DFT results

A Zn atom (with a share of the trapped electrons; neighbours O at 1.96, 2.10 and 2.49 Å; nearest metal Ga at 2.60 Å; 2.11 Å from the defect) at an O vacancy holding one H (charge -1; as H on metal; the missing O was bonded to 2 In and 2 Zn; nearest metals Zn at 1.8 Å, In at 2.1 Å, Zn at 2.1 Å, In at 2.4 Å and Ga at 3.3 Å) in InGaZnO₄ (amorphous, quench rate = 270 K/ps) was studied in LAK on r²SCAN geometries (remark: such values missed their lab check; a learned potential made the glass; it may ionize in a larger cell; metals trap two of the electrons, and in HSE06 such forms are almost never as stable as charge +1), where its QCC C_Q for Zn-67 equals 29.3 MHz and its quadrupolar asymmetry parameter η_Q equals 0.79.
An O atom (in CO; bonded to C) of reacted CoCp(CO)2 (split into C6H5CoO (on Ru) and CO (on Ru)) on pristine ruthenium (0001) substrate (coverage 0.99 per nm²) was studied in r²SCAN on r²SCAN+rVV10 geometries (remark: other products may be lower), where its atoms-in-molecules (AIM) charge on O in the ground state equals -1.16 e, its Q_Bader of O (final state, incl. core-hole charge) equals -0.73 e and its gain in QTAIM electron population of the adsorbate due to the core hole (exaggerates the charge transfer) equals 0.99.
Within r²SCAN on r²SCAN+rVV10 geometries, an N atom (in C8H25N4Sn; bonded to 2 C and Sn) of reacted Sn(NMe2)4 (turned into C8H25N4Sn (with H from the slab, on Hf and O)) on hydroxylated monoclinic HfO2(-111), with 2.3 terminal OH and 2.3 bridging OH per nm² (coverage 0.76 per nm²) (remark: other products may be lower) is found to have an atoms-in-molecules (AIM) charge on N in the ground state of -1.31 e, a Q_Bader of N (final state, incl. core-hole charge) of -1.21 e and a gain in QTAIM electron population of the adsorbate due to the core hole (exaggerates the charge transfer) of 0.17.
the aqueous cleavage of the Si-N bond of SiF-NH at a corner of the cage Si4(NH)6, whose other corners bear H (a cluster model of silicon nitride) by water (3 further explicit waters, in pure water, an alternative to the lowest path found, associative path) was studied in LC-ωPBE-D3(BJ)/SMD//B3LYP-D4 (remark: this method missed its lab check; ωB97M-V's Si-N barriers are far below those from measured etch rates), where its free energy of activation ΔG_act (25 °C, max. rise from reactants or any prior minimum) equals 77.1 kJ mol⁻¹.
Within r²SCAN, the 13 non-hydroxyl O atoms (those within 4 Å of the defect) at interstitial H (charge +1; as a hydroxyl; nearest metals Ga at 2.4 Å, Ga at 2.4 Å, In at 2.9 Å, In at 3.1 Å and Ga at 3.1 Å) in a-In–Ga–Zn–O with cation ratio In:Ga:Zn = 2:2:1 (remark: not checked against measurements; a learned potential made the glass; without the cell's charged background, about 0.2 eV higher per unit of positive charge) is found to have an average initial-state O 1s BE shift vs. the same atoms in the defect-free cell of 0.16 eV.
Within HSE, the Cu_Zn–N_O complex in wurtzite ZnO (charge +2, spin 1, about Cs symmetry) is found to have a total spin population on the Cu atoms of 0.55 electrons, a total spin population on the N atoms of 1.00 electrons, a total spin population on the O atoms of 0.40 electrons and a total spin population on the Zn atoms of 0.05 electrons.
Within HSE, the F_O–V_O complex in argutite (GeO₂) (in its lowest form at each charge) (remark: not checked against measurements) is found to have a trap level E_t − E_v (1+/0) of 3.73 eV, a pressure coefficient of ε(+1/0) − E_V of 36 meV/GPa and a pressure derivative of the (+1/0) level depth below the conduction-band minimum of 17 meV/GPa.
Within DFT-LDA, rutile TiO₂ with 2 Ti replaced by In and 2 O by F in a supercell of 8 formula units (lowest arrangement found, stress-free, space group Amm2, the ideal rutile cell's axes a ≤ b) (remark: not checked against measurements; undoped rutile TiO2 comes out much too soft; includes local shifts around the defects) is found to have an average Ti polar off-centering along a of 0.042 angstrom, an average Ti polar off-centering along b of 0.042 angstrom, a mean Ti polar displacement along the c axis of 0.000 angstrom and a point-charge polarization with formal ionic charges of 6.4 μC/cm2.